* CaSrRbO₆I (space group R3): DFT (PBEsol) (remark: doubtful) hole conductivity effective mass (directional harmonic mean) 3.321 m0
* ordered Na₂Se₀.₂₅S₀.₇₅ (space group Pm3̄m): DFT (r2SCAN) (remark: doubtful) hole conductivity effective mass (directional harmonic mean) 1.046 m0
* InAlN2 (space group P3m1): vdW-DF-cx hole conductivity effective mass (directional harmonic mean) 0.423 m0
* Be₃CdSeTe₃ (space group Amm2): mBEEF hole conductivity effective mass (directional harmonic mean) 0.332 m0
* In₂P₂S₂Te₅Se (space group P1): DFT (r2SCAN) hole conductivity effective mass (directional harmonic mean) 0.654 m0, frequency of the highest optical mode at Γ in the computed cell 517.9 cm-1, alloy formation enthalpy from the P1 parent compounds InPSSe₃ and InPSTe₃ 5.522 meV/atom
* RhZrLiSi (space group F4̄3m): DFT (PBEsol) hole conductivity effective mass (directional harmonic mean) 0.949 m0, isotropic shear modulus μ (Hill approximation) 76.88 GPa, Hill-averaged Young's modulus 198.3 GPa, C11 225.0 GPa, C12 123.1 GPa
* Cd4MgS4Te (space group I-4m2): DFT (PBEsol) (remark: doubtful) hole conductivity effective mass (directional harmonic mean) 0.553 m0
* Pt₂HfS₆ (space group C2/m): optB88-vdW hole conductivity effective mass (directional harmonic mean) 1.427 m0
* ordered Cd₀.₂₅Zn₀.₇₅O (space group P4̄3m): HLE17 hole conductivity effective mass (directional harmonic mean) 0.709 m0
* ordered Ge₀.₇₅Si₀.₂₅ (space group P4̄m2): LAK hole conductivity effective mass (directional harmonic mean) 0.136 m0
* BaSrLa4Mg2O10 (space group I422): DFT (PBEsol) (remark: doubtful) hole conductivity effective mass (directional harmonic mean) 1.013 m0
* In₃BP₄ (space group P4̄m2): vdW-DF hole conductivity effective mass (directional harmonic mean) 0.164 m0